[r2SCAN+rVV10] WMoS2Se2 [P-6m2], -3% biaxial strain in the (0001) plane: strain-induced change in total energy = 30.91 meV atom⁻¹, average in-plane stress (tensile positive) = -8.900 GPa
[rigid-ion Morse (force field)] Zr2TiGeO8 [Cm], at 5 GPa: cell volume per atom = 13.1 Å³ per atom
[PBE+D3(BJ)] MoSeTe [P63mc], -1.6% biaxial strain in the (0001) plane (remark: without LO-TO splitting): top zone-centre optical mode = 326 cm^-1
[rev-vdW-DF2] GeZrO3 [I4/m]: formation energy = -2.51 eV atom⁻¹
[B3LYP] cubic HfO2 [Fm-3m]: calculated bandgap = 5.84 eV [measured: HfO2 (phase not stated): band gap 6.0 eV (gate dielectric)]
[DFT (PBEsol)] Sr2PbMnO6 [P-3m1] (remark: not the ground state): cell volume per atom = 14.7 Å³ per atom
[DFT (PBE)] FeMn2CSn [P4/mmm]: a = 3.876 Å, c-axis lattice parameter = 3.896 Å, ρ = 8.411 g cm⁻³, mean nearest-neighbor separation = 2.101 Å, shortest Sn–neighbor distance in the first coordination shell = 2.741 Å, longest Sn bond length in the first coordination shell = 2.748 Å
[DFT (PBE)] In2Ga2AsPSb2 [Pm]: ⟨dNN⟩ (In site, 4-fold coordination) = 2.734 Å
[non-SCC DFTB (tight binding)] alpha-quartz SiO2 [P3221]: ΔE relative to P213 = -8.39 meV atom⁻¹
[rev-vdW-DF2] Sr2AlTaO6 [I4/m]: calculated direct band gap = 3.731 eV
[PBEsol+D3(BJ)] AgCu2Sn [R-3m], at 4.5 GPa: density of electronic states g(E) within roughly 0.2 eV on either side of the Fermi level = 0.226 states/eV per atom
[DFT (PBEsol)] CaCo2HfO6 [R32] (remark: doubtful: the gap is so narrow that the bands may be inverted): average electron effective mass = 3.20 m_e
[DFT (PBE)] Sn3GeSi2N8 [Pm], +1% biaxial strain in the (100) plane: longest N bond length in the first coordination shell = 2.091 Å, (100) out-of-plane strain = -0.747 %
[SevenNet-0 (machine-learned potential)] Ba3Zr2TiO9 [P4/mmm]: formation energy = -3.21 eV atom⁻¹
[PET-OMAD-S+D3(BJ) (machine-learned potential)] Zn2NBr [P3m1] (remark: without LO-TO splitting): top zone-centre optical mode = 600 cm^-1
[DFT (PBE)] ordered Hf0.75Zr0.25O2 [P-4m2], +1% biaxial strain in the (110) plane: strain-induced change in total energy = 2.333 meV atom⁻¹, average in-plane stress (tensile positive) = 3.596 GPa